First-principles data

a learned potential predicts that Ge₈Si₆Sb₂₁Se₆₅ glass has a dens. of 4.477 g/cm^3 and a number of atoms per unit volume of 31.945 atoms/nm³.
r²SCAN+rVV10 gives 54.4SiO₂·18.3Al₂O₃·27.2MgO glass (remark: a learned potential made the glass) a mass density ρm of 2.68 g/cm^3.
r²SCAN+rVV10 predicts that amorphous Hf39Zr36La25 oxynitride with 40% N (remark: a learned potential made the glass) has a mass density ρm of 7.29 g/cm^3.
r²SCAN+rVV10 gives Si₀.₈₇Ca₀.₁₃O₀.₅₄₂N₀.₈₈₅ glass (remark: a learned potential made the glass) a dens. of 2.894 g/cm^3, a tensile modulus of 162.708 GPa, an average coordination number of the cations of 4.329, an average bond length of 1.867 angstrom and a formation energy per atom (E_form) of -1.798 eV per atom.
r²SCAN+rVV10 predicts that 69.3TiO₂·24.2Nb₂O₅·6.5La₂O₃ glass (remark: a learned potential made the glass) has a mass density ρm of 4.46 g/cm^3.
r²SCAN+rVV10 predicts that (In₂O₃)₀.₄₁₈(ZnO)₀.₅₈₂ glass (remark: a learned potential made the glass) has a dens. of 6.395 g/cm^3, a tensile modulus of 98.844 GPa, an average coordination number of the cations of 5.000, an average bond length of 2.099 angstrom and a formation energy per atom (E_form) of -1.675 eV per atom.
r²SCAN+rVV10 gives amorphous Hf43Ta30Lu27 oxide (remark: a learned potential made the glass) a mass density ρm of 8.99 g/cm^3.
r²SCAN+rVV10 predicts that 56SnO₂·23MgO·16ZnO·5WO₃ glass (remark: a learned potential made the glass) has a mass density ρm of 5.89 g/cm^3.
r²SCAN+rVV10 predicts that (SiO₂)₀.₈₈₃(K₂O)₀.₁₁₇ glass (remark: a learned potential made the glass) has a mass density ρm of 2.30 g/cm^3.
r²SCAN+rVV10 gives Si₀.₉₃B₀.₀₇O₁.₁₃N₀.₅₅₇ glass (remark: a learned potential made the glass) a dens. of 2.538 g/cm^3, a tensile modulus of 117.513 GPa, an average coordination number of the cations of 3.897, an average bond length of 1.656 angstrom and a formation energy per atom (E_form) of -2.192 eV per atom.
r²SCAN+rVV10 gives amorphous As18Se63Te19 (remark: a learned potential made the glass) a dens. of 4.677 g/cm^3, a tensile modulus of 15.559 GPa, a mean coordination number of 2.220, an average bond length of 2.479 angstrom and a formation energy per atom (E_form) of 0.040 eV per atom.
r²SCAN+rVV10 gives 44.9Ta₂O₅·24.6HfO₂·15.9GeO₂·14.5SiO₂ glass (remark: a learned potential made the glass) a mass density ρm of 6.78 g/cm^3.
r²SCAN+rVV10 gives 45.5Ta₂O₅·23.6Bi₂O₃·12.7Al₂O₃·18.2WO₃ glass (remark: a learned potential made the glass) a dens. of 7.082 g/cm^3, a tensile modulus of 64.560 GPa, an average coordination number of the cations of 5.380, an average bond length of 2.020 angstrom and a formation energy per atom (E_form) of -2.612 eV per atom.
r²SCAN+rVV10 gives Ge₄₉S₅₁ glass (remark: a learned potential made the glass) a dens. of 3.666 g/cm^3, a tensile modulus of 37.965 GPa, a mean coordination number of 2.953, an average bond length of 2.354 angstrom and a formation energy per atom (E_form) of -0.174 eV per atom.
r²SCAN+rVV10 gives (Al₂O₃)₀.₅₃(La₂O₃)₀.₄₇ glass (remark: a learned potential made the glass) a dens. of 4.834 g/cm^3, a tensile modulus of 93.862 GPa, an average coordination number of the cations of 5.425, an average bond length of 2.210 angstrom and a formation energy per atom (E_form) of -3.491 eV per atom.
DFT-r2SCAN predicts that Fe₄₁Ni₃₀Zr₇B₂₂ glass (remark: a learned potential made the glass) has a mass density ρm of 7.59 g/cm^3.
r²SCAN+rVV10 gives Si₀.₈₆Y₀.₁₄O₀.₃₉₇N₁.₀₂₂ glass (remark: a learned potential made the glass) a mass density ρm of 3.32 g/cm^3.
r²SCAN+rVV10 gives (GeO₂)₀.₅₈(SiO₂)₀.₄₂ glass (remark: a learned potential made the glass) a mass density ρm of 3.08 g/cm^3.
r²SCAN+rVV10 predicts that 47.5B₂O₃·16.4Al₂O₃·19.7TiO₂·16.4SiO₂ glass (remark: a learned potential made the glass) has a dens. of 2.360 g/cm^3, a tensile modulus of 51.550 GPa, an average coordination number of the cations of 3.662, an average bond length of 1.582 angstrom and a formation energy per atom (E_form) of -2.780 eV per atom.
r²SCAN+rVV10 gives amorphous Ge32Si26Ti22Ta20 oxide (remark: a learned potential made the glass) a mass density ρm of 4.20 g/cm^3.
r²SCAN+rVV10 gives 36.1Ga₂O₃·49SnO₂·15ZnO glass (remark: a learned potential made the glass) a dens. of 5.907 g/cm^3, a tensile modulus of 126.581 GPa, an average coordination number of the cations of 5.106, an average bond length of 1.982 angstrom and a formation energy per atom (E_form) of -1.855 eV per atom.
r²SCAN+rVV10 predicts that 49TiO₂·18.7Nb₂O₅·21.9SiO₂·10.3Al₂O₃ glass (remark: a learned potential made the glass) has a mass density ρm of 3.69 g/cm^3.
r²SCAN+rVV10 predicts that Sb₃₈Te₆₂ glass (remark: a learned potential made the glass) has a dens. of 5.920 g/cm^3, a tensile modulus of 21.799 GPa, a mean coordination number of 2.633, an average bond length of 2.904 angstrom and a formation energy per atom (E_form) of 0.002 eV per atom.
r²SCAN+rVV10 gives (In₂O₃)₀.₅₇(Ga₂O₃)₀.₄₃ glass (remark: a learned potential made the glass) a mass density ρm of 6.22 g/cm^3.
r²SCAN+rVV10 predicts that Si₀.₅₃B₀.₄₇O₀.₇₇₅N₀.₆₆ glass (remark: a learned potential made the glass) has a dens. of 2.321 g/cm^3, a tensile modulus of 100.012 GPa, an average coordination number of the cations of 3.508, an average bond length of 1.580 angstrom and a formation energy per atom (E_form) of -1.841 eV per atom.
DFT-r2SCAN predicts that Fe₆₆Co₂₄B₁₀ glass (remark: a learned potential made the glass) has a mass density ρm of 7.75 g/cm^3.
r²SCAN+rVV10 predicts that Zr₀.₉La₀.₁O₀.₇₈N₀.₇₈ glass (remark: a learned potential made the glass) has a dens. of 5.671 g/cm^3, a tensile modulus of 138.234 GPa, an average coordination number of the cations of 5.917, an average bond length of 2.203 angstrom and a formation energy per atom (E_form) of -2.629 eV per atom.
r²SCAN+rVV10 predicts that amorphous Zn51In31Al18 oxide (remark: a learned potential made the glass) has a dens. of 5.597 g/cm^3, a tensile modulus of 102.119 GPa, an average coordination number of the cations of 4.619, an average bond length of 2.015 angstrom and a formation energy per atom (E_form) of -1.946 eV per atom.
r²SCAN+rVV10 predicts that 45.9Ta₂O₅·27.5La₂O₃·10.1Nb₂O₅·16.5TiO₂ glass (remark: a learned potential made the glass) has a mass density ρm of 6.74 g/cm^3.
r²SCAN+rVV10 gives amorphous Ta54Si18Hf17Al11 oxide (remark: a learned potential made the glass) a dens. of 6.541 g/cm^3, a tensile modulus of 91.292 GPa, an average coordination number of the cations of 5.254, an average bond length of 1.921 angstrom and a formation energy per atom (E_form) of -3.123 eV per atom.
a learned potential predicts that 81SiO₂·19Ta₂O₅ glass has a dens. of 3.738 g/cm^3, a number of atoms per unit volume of 63.774 atoms/nm³ and an average coordination number of the cations of 4.370.
DFT-r2SCAN gives Fe₇₁Ni₁₆B₁₃ glass (remark: a learned potential made the glass) a mass density ρm of 7.65 g/cm^3.